HSE06 on r²SCAN geometries predicts that an O atom (bonded to 1 In, 1 Ga and 2 Zn; to 1 In and 3 Zn without the defect; 3.68 Å from the defect) at an O vacancy holding two H (charge +2; as one H on metal and a hydroxyl; the missing O was bonded to 1 In and 2 Ga; nearest metals Ga at 1.9 Å, Ga at 2.1 Å, In at 2.3 Å, Zn at 2.9 Å and Zn at 3.1 Å) in amorphous InGaZnO4 (remark: such values missed their lab check; a learned potential made the glass; includes a lasting rearrangement of the glass) has a quadrupole coupling C_Q of ¹⁷O of 1.54 MHz.
DFT-LDA gives perovskite LaAlO3 ((001) film at +3% biaxial strain, space group Imma, pseudocubic axes a ≤ b) (remark: the same calculation in PBEsol on the r2SCAN+rVV10 structure missed its lab check) an optical permittivity along a of 4.79, an optical permittivity along b of 4.79 and an optical permittivity along c of 4.63.
HSE predicts that a Si dopant on a Hf site (SiHf) in ZrHfO4 in P-1 (alloy with an ordered atomic arrangement) has a distance from the Si atom to its nearest neighbour, O (charge +4) of 1.67 Å, a displacement of the Si atom from the lattice site (charge +4) of 0.58 Å, a distance from the Si atom to its nearest neighbour, O (charge +2) of 1.64 Å, a displacement of the Si atom from the lattice site (charge +2) of 0.64 Å, a distance from the Si atom to its nearest neighbour, O (charge 0) of 1.64 Å and a displacement of the Si atom from the lattice site (charge 0) of 0.54 Å.
ωB97M-V//ωB97X-D3(BJ) predicts that loss of Br⁻ from gaseous LaBr⁻ leaving a neutral La atom (remark: not checked against measurements; includes a large, rough spin-orbit shift; an atom's spin-orbit lowering may be too small) has a dissociation energy at 0 K of 2.08 eV.
r²SCAN gives ytterbium-doped wurtzite AlN (8.33% of cation sites) (stress-free, Al44Yb4N48 SQS supercell, one configuration) (remark: the same calculation in r2SCAN+rVV10 missed its lab check) an electromechanical coupling kt² of 8.7 %.
r²SCAN+SOC predicts that LuHCl in R-3m (r2SCAN structure) (remark: without dispersion, so weakly bound layers or chains may lie too far apart) has a ballistic conductance per area (across the (0001) plane) of 0.0177 ×10¹⁵ S/m², a ballistic conductance per area (across the (10-10) plane) of 0.116 ×10¹⁵ S/m², a ballistic conductance per area (across the (11-20) plane) of 0.116 ×10¹⁵ S/m² and a ballistic conductance per area (across the (10-11) plane) of 0.115 ×10¹⁵ S/m².
scalar-relativistic r²SCAN predicts that an isolated neutral W–Os atom pair (pair energy minus the sum of the isolated-atom energies, lowest state found) (remark: not checked against measurements; lacks spin-orbit coupling, which matters here) has an interaction energy (1.1 Å apart) of 164.0 eV, an interaction energy (1.2 Å apart) of 97.38 eV, an interaction energy (1.3 Å apart) of 56.56 eV, an interaction energy (1.4 Å apart) of 31.21 eV, an interaction energy (1.5 Å apart) of 15.72 eV and an interaction energy (1.6 Å apart) of 6.390 eV.
r²SCAN predicts that cleavage along a (0001) plane decorated with H interstitials in Ru in P63/mmc (Γ_H = 15.79 nm⁻² (1 per primitive 2D cell), cell charge q = 0, cleaved between atomic planes spaced by 2.13 Å) has a traction (at a rigid opening of 0.25 Å) of 25.1 GPa, a traction (at a rigid opening of 0.45 Å) of 29.7 GPa, a traction (at a rigid opening of 0.65 Å) of 28.1 GPa, a traction (at a rigid opening of 0.9 Å) of 22.3 GPa, a traction (at a rigid opening of 1.4 Å) of 10.4 GPa and a traction (at a rigid opening of 2.2 Å) of 2.91 GPa.
transition-state theory on rev-vdW-DF2//r²SCAN+rVV10 gives the reaction [C6H6N]* + Hf(NMe2)4 → NMe2* + [C6H6N]Hf(NMe2)3 (Hf(NMe2)4 = tetrakis(dimethylamido)hafnium) at a full inhibitor layer of aniline (bound by aniline + OH* → C6H6N* + H2O; 3.6 per nm²), less one molecule per cell, on wurtzite CoO(0001) with 5.7 bridging OH per nm² (a model of cobalt's native oxide) (1.40 nm² cell, gas at 10 Pa) (remark: not checked against measurements; a higher saddle may lie on the way; from a constrained structure, not a true saddle; in the adsorbed product the ligand only bridges to the surface; the products lie above the transition state; the top may be a constrained point on the way into the layer; this method nearly closes the oxide's gap; with estimated vibrations) a log10 of the reverse rate constant in s⁻¹ (250 °C) of 11.2.
ωB97M-V//ωB97X-D3(BJ) gives the gas-phase dissociation MnCpF⁺ → MnF⁺ + Cp (remark: not checked against measurements) a dissociation energy at 0 K of 3.06 eV.
GGA-PBEsol predicts that the polar Pca2₁ phase of Hf0.5Zr0.5O2 with 3.12 cat.% Mn and compensating vacancies on 1.56% of O sites (σ = 0, one Zr16Hf15MnO63 SQS supercell, coherent polarization reversal with polar/spacer layer exchange) (remark: not checked against measurements; another path to the same state is lower) has a switching barrier of 103.1 meV per formula unit.
r²SCAN ΔSCF gives a P dopant on a Si site (PSi) in β-Si3N4 (charge -1, atom: N with 2 Si at 1.74 Å and 1 P at 1.77 Å, 1.7 Å from the defect) (remark: such values missed their lab check) a core-level N 1s binding-energy shift (relative to the same site in the perfect crystal) of -0.52 eV, a core-level N 1s binding-energy shift (relative to the mean over N's sites in the perfect crystal) of -0.42 eV, an initial-state part of the N 1s shift (relative to the same site in the perfect crystal) of -0.22 eV and a final-state (screening) part of the N 1s shift (relative to the same site in the perfect crystal) of -0.30 eV.